Computed values

CuBeGaCl6 (Cc, #9) | r2SCAN meta-GGA | theoretical density 1.96 g/cm³ | formation energy ΔE_cp relative to the most competing phases 34 meV atom⁻¹ | cohesive energy (E_coh) 3.29 eV atom⁻¹
CsNiAs (Pnma, #62) | r2SCAN meta-GGA | atomic volume 30.5 Å3/atom